{"compound": "reaction Ti(C6H6)2(g) + 2 SiH4(g) → TiSi2(s) + 2 C6H6(g) + 4 H2(g), per Ti(C6H6)2 consumed", "method": "CCSD(T) with measured sublimation enthalpies and rev-vdW-DF2's formation energy of the solid", "reaction enthalpy at 298 K [eV]": -2.06}